| Compound | Symmetry | Case | Theory | Remark | Result |
|---|---|---|---|---|---|
| hafnium silicate | I41/amd, no. 141 | V_O, charge +1, spin 1/2, about Cs symmetry, nucleus: Si with 3 O at 1.61 Å, with the most spin | r2SCAN on HSE06 geometries | this charge is never the stable one; the isotropic part lacks core polarization | isotropic hyperfine constant a(²⁹Si) -539 MHz; ²⁹Si anisotropic hyperfine parameter b (with A∥ = a + 2b) -41.5 MHz |
| single Ru-for-Si substitution 0.3 Å under the mixed Ni–Si termination of NiSi(111) | - | axes b < a < c, Ru relaxes off the site | BEEF-vdW on rescaled rev-vdW-DF2 geometries | the same calculation in rev-vdW-DF2 missed its lab check on pure metals; a host atom moved far off its site | substitutional formation energy E_form (Ru supplied by solid ruthenium, Si removed to solid silicon) 1.18 eV; ΔE_seg (this site minus the equivalent site at 4.9 Å depth) -0.98 eV |